First-principles data

Formula  Space group  Method  Result
Hg$_2$BC$_2$  I4/mmm  optB86b-vdW  near-Fermi-level density of states (DOS, window half-width ≈ 0.2 eV) 0.237 states/eV per atom
AlMoNbTi  P4mm  r2SCAN  near-Fermi-level density of states (DOS, window half-width ≈ 0.2 eV) 0.467 states/eV per atom; mean Fermi velocity ⟨v$_F$⟩ 2.952 10⁵ m/s; Drude plasma energy ħω_p averaged over directions 2.870 eV; Drude ħω_p (ab-plane component) 2.953 eV; Drude plasma frequency for light polarized along c 2.696 eV; bulk resistivity × MFP, directional mean 25.69 10⁻¹⁶ Ω m²